{"formula": "HfZr₂Se₆", "sg": "P3̄m1", "xc": "DFT-PBEsol", "E_form [eV/atom]": -1.02}
{"formula": "RuPdSi₄", "sg": "R3̄m", "xc": "PET-OMat-S (machine-learned potential)", "E_form [eV/atom]": -0.28}
{"formula": "Al2AsBi", "sg": "P3m1", "xc": "PBE+D3(BJ)", "E_form [eV/atom]": -0.06}
{"formula": "Sc2In2YAlN6", "sg": "Cm", "xc": "DFT-PBE", "E_form [eV/atom]": -0.96}
{"formula": "Ti₂GeO₃", "sg": "P6̄m2", "xc": "DFT-PBE", "remark": "doubtful: it includes the strain energy of another functional's geometry", "E_form [eV/atom]": -1.99}
{"formula": "YSc2F9", "sg": "Cmmm", "xc": "PET-MAD-S 1.6 (machine-learned potential)", "E_form [eV/atom]": -4.31}
{"formula": "PbSiBi₂", "sg": "P3m1", "xc": "DFT-r2SCAN", "remark": "doubtful: it includes the strain energy of another functional's geometry", "E_form [eV/atom]": 0.39}
{"formula": "SSnO₄", "sg": "Cmmm", "xc": "DFT-PBEsol", "E_form [eV/atom]": -0.89, "measured": "SSnO4 (Pnma): formation enthalpy -887 kJ/mol"}
{"formula": "SiZr₅N₆", "sg": "C2/m", "xc": "PET-MAD-S 1.6 (machine-learned potential)", "E_form [eV/atom]": -1.57}
{"formula": "HgGa2S4", "sg": "Aem2", "xc": "DFT-PBEsol", "E_form [eV/atom]": -0.55}
{"formula": "cubic CaSnO₃", "xc": "DFT-r2SCAN", "E_form [eV/atom]": -2.39}
{"formula": "NiAgRu₂", "sg": "P4mm", "xc": "DFT-PBE", "E_form [eV/atom]": 0.24}